First-principles data

YCrSeO$_6$ [P$\bar{3}$1c], (0001) surface, top layer a half-occupied layer of CrSe, then 3 O, from the bulk band edges
functional: HSE06
VBM depth below vacuum: 6.13 eV

monoclinic ZrO$_2$ [P2$_1$/c], germanium-titanium pair ($\mathrm{Ge_{Zr}}$–$\mathrm{Ti_{Zr}}$)
functional: HSE06
remark: the host may rearrange around Ge_Zr–Ti_Zr(+2)
(2+/+) charge transition level above the VBM: 0.34 eV
(2+/+) charge transition level below the CBM: 4.87 eV